Computed values

Compound; Symmetry; Method; Electronic contribution to the dielectric constant from r2SCAN
K2SiAs2; Ibam; DFT (r2SCAN); 5.59